First-principles data

Q: What does HSE06 on r2SCAN geometries give for an O atom (bonded to 1 In and 2 Ga; 3.57 Å from the defect) at an O vacancy (charge +2; the missing O was bonded to 1 In, 1 Ga and 1 Zn; nearest metals Ga at 2.3 Å, In at 2.5 Å, Zn at 2.7 Å, Ga at 2.7 Å and Ga at 3.2 Å) in amorphous-phase InGaZnO₄ (remark: such values missed their lab check; a learned potential made the glass)?
A: The oxygen-17 quadrupolar coupling C_Q is 4.09 MHz.

Task: estimate the r2SCAN meta-GGA result for an O atom (bonded to 3 In and 1 Ga at 1.85 to 2.24 Å) in non-crystalline In-Ga oxide of metal composition In:Ga = 1:1 (defect-free quenched configuration #1) (remark: such values missed their lab check; a learned potential made the glass).
Answer: oxygen-17 quadrupolar coupling C_Q 4.57 MHz and EFG tensor asymmetry 0.38

Q: What does HSE06 on r2SCAN geometries give for an O atom (bonded to 1 In and 3 Zn; 3.11 Å from the defect) at an O vacancy holding one H (charge -1; as H on metal; the missing O was bonded to 1 In and 3 Zn; nearest metals Zn at 1.8 Å, Zn at 2.1 Å, In at 2.2 Å, Zn at 2.4 Å and Zn at 3.3 Å) in amorphous In-Zn oxide (In:Zn = 1:1) (remark: such values missed their lab check; a learned potential made the glass; it may ionize in a larger cell; metals trap two of the electrons, and in HSE06 such forms are almost never as stable as charge +1)?
A: The oxygen-17 quadrupolar coupling C_Q is -1.43 MHz.

Q: What does r2SCAN meta-GGA give for an O atom (bonded to 2 Ga and 1 Zn; 3.51 Å from the defect) at interstitial H (charge -1; as a hydroxyl; nearest metals Ga at 2.3 Å, Zn at 2.5 Å, Ga at 2.8 Å, Zn at 2.8 Å and Ga at 2.9 Å) in amorphous In-Ga-Zn oxide (In:Ga:Zn = 1:3:2) (remark: such values missed their lab check; a learned potential made the glass; metals trap two of the electrons, and in HSE06 such forms are almost never as stable as charge +1)?
A: The oxygen-17 quadrupolar coupling C_Q is 5.60 MHz and the EFG tensor asymmetry is 0.27.

Q: What does r2SCAN meta-GGA give for an O atom (bonded to 3 In; 3.59 Å from the defect) at an O vacancy (charge 0; the missing O was bonded to 3 In; nearest metals In at 1.7 Å, In at 2.1 Å, In at 2.1 Å, In at 3.1 Å and In at 3.6 Å) in amorphous phase of In-Ga-Zn-O with 10:1:1 cation stoichiometry (remark: such values missed their lab check; a learned potential made the glass)?
A: The oxygen-17 quadrupolar coupling C_Q is 3.81 MHz and the EFG tensor asymmetry is 0.36.

Q: What does r2SCAN meta-GGA give for an O atom (bonded to 4 In; 3.52 Å from the defect) at an O vacancy holding one H (charge +1; as H on metal; the missing O was bonded to 2 In and 2 Zn; nearest metals Zn at 1.9 Å, In at 2.1 Å, In at 2.5 Å, Zn at 3.0 Å and Ga at 3.4 Å) in amorphous phase of In-Ga-Zn-O with 1:1:2 cation stoichiometry (remark: such values missed their lab check; a learned potential made the glass)?
A: The oxygen-17 quadrupolar coupling C_Q is -2.02 MHz and the EFG tensor asymmetry is 0.58.

Task: estimate the HSE06 on r2SCAN geometries result for an O atom (bonded to 1 In, 1 Ga and 1 Zn at 1.80 to 2.04 Å) in amorphous phase of In-Ga-Zn-O with 3:1:2 cation stoichiometry (defect-free quenched configuration #7) (remark: such values missed their lab check; a learned potential made the glass).
Answer: oxygen-17 quadrupolar coupling C_Q 5.70 MHz

Task: estimate the HSE06 on r2SCAN geometries result for an O atom (bonded to 3 In and 1 Zn at 1.99 to 2.41 Å) in amorphous phase of In-Ga-Zn-O with 1:1:4 cation stoichiometry (defect-free quenched configuration #1) (remark: such values missed their lab check; a learned potential made the glass).
Answer: oxygen-17 quadrupolar coupling C_Q -2.45 MHz